Computed values

crystal; system; method; remark; O 1s binding energy shift in the initial-state approximation, relative to the O mean in the pristine film [eV]; initial-state contribution to the O 1s binding energy shift, referenced to the same atom with no defect present [eV]
amorphous InGaZnO4 cooled from the melt at 270 K/ps; "O atom (bonded to 1 In and 3 Zn; 3.99 Å from the defect) at an O vacancy holding two H (charge +2; as one H on metal and a hydroxyl; the missing O was bonded to 3 Zn; nearest metals Zn at 1.8 Å, Zn at 2.2 Å, Zn at 2.5 Å, Zn at 3.2 Å and In at 3.7 Å)"; r²SCAN; "not checked against measurements; a learned potential made the glass; without the cell's charged background, about 0.2 eV higher per unit of positive charge; with the core hole its sign may differ"; 0.06; 0.37